First-principles data

Q: What does DFT-HSE06 give for an O vacancy with added H and F near the interface of monoclinic HfO2(001) on amorphous SiO2 (0.2 Å into the monoclinic HfO2 from interface 1) (remark: one site in one model; a metastable level; this method missed its lab check)?
A: The transition level above valence band of monoclinic HfO2 (+1/0) is 1.62 eV.